When Sc2Te2Se in Cc is calculated with GGA-PBEsol, the bulk modulus is 57 GPa.
We ran r²SCAN on Sc₂Y in I4/mmm and found that its bulk modulus is 46 GPa.
We ran GGA-PBEsol on SrTa2S6 in P-31m and found that its bulk modulus is 44 GPa.
We ran PET-OMat-S (machine-learned potential) on ZnIn4As4S in R3m and found that its bulk modulus is 49 GPa.
We ran PET-OMat-S (machine-learned potential) on HfZr3Zn2N2 in Cm and found that its bulk modulus is 122 GPa.
We ran GGA-PBEsol on Au₂BaRh in R3̄m and found that its bulk modulus is 67 GPa.
When Ag₄PdRh in Pmmm is calculated with HSE, the bulk modulus is 115 GPa.
When K₄Pt₂S₂SeTe in Cm is calculated with PET-OMAD-S (machine-learned potential), the bulk modulus is 30 GPa.
When Ba₂NbO₆Sn in Fm3̄m is calculated with GGA-PBEsol, the bulk modulus is 137 GPa.
When Al₃Co₄Ti in Im3̄m is calculated with HSE, the bulk modulus is 205 GPa.
When AsGe₂Mg₂P₃ in C2 is calculated with r²SCAN, the bulk modulus is 69 GPa.
We ran PET-OMat-S (machine-learned potential) on Ag₃BiTe₄ in I4/mmm and found that its bulk modulus is 52 GPa.
When Ba2CaTaSe6 in C2/m is calculated with GGA-PBEsol, the bulk modulus is 47 GPa.
We ran PET-OMAD-S (machine-learned potential) on Hf3CN2 in P-3m1 and found that its bulk modulus is 252 GPa.
We ran GGA-PBEsol on MgBe2Zn2Te5 in R3m and found that its bulk modulus is 50 GPa.
We ran SevenNet-l3i5 (machine-learned potential) on AlC₄Hf₂Zr in Pmmm and found that its bulk modulus is 215 GPa.
We ran SevenNet-0 (machine-learned potential) on Pt4Pd3Si in I4/mmm and found that its bulk modulus is 194 GPa.
When CaSeO4 in Pmn21 is calculated with PET-OMat-S (machine-learned potential), the bulk modulus is 38 GPa.
We ran HSE on Ir₂Li in Fd3̄m and found that its bulk modulus is 188 GPa.
We ran PET-OMat-S+D3(BJ) (machine-learned potential) on InGaSb2 in Cm and found that its bulk modulus is 44 GPa.
We ran HSE on Na₂O₄SbY in P2/m and found that its bulk modulus is 87 GPa.
When CuMoNb₂Ru₄ in P4/mmm is calculated with MACE-MPA-0 (machine-learned potential) (remark: doubtful: it relaxed to a cell whose proportions differ from the given one's by over 8%), the bulk modulus is 270 GPa.
We ran GGA-PBEsol on Al₄CaPb₂Pt₂Sr in Amm2 and found that its bulk modulus is 73 GPa.
We ran PET-OMAD-S (machine-learned potential) on La₇Se₁₂Y in C2 and found that its bulk modulus is 33 GPa.
When AlRuSc₂ in Fm3̄m is calculated with r²SCAN, the bulk modulus is 118 GPa.
When Al2In3NAs4 in Cm is calculated with GGA-PBEsol, the bulk modulus is 71 GPa.
We ran PET-MAD-S 1.6 (machine-learned potential) on CdInGaTe2S2 in P1 and found that its bulk modulus is 34 GPa.
We ran GGA-PBEsol on BeCd₃SeTe₃ in Amm2 and found that its bulk modulus is 47 GPa.
We ran SG4 on Ca₂CdMgO₄ in Cmmm and found that its bulk modulus is 126 GPa.
When ScHf3Zr2 in P-62m is calculated with GGA-PBEsol, the bulk modulus is 99 GPa.
When KAgTe in P-62m is calculated with SevenNet-l3i5 (machine-learned potential), the bulk modulus is 30 GPa.
When AgO₄Sr₂ in I4/mmm is calculated with HSE, the bulk modulus is 114 GPa.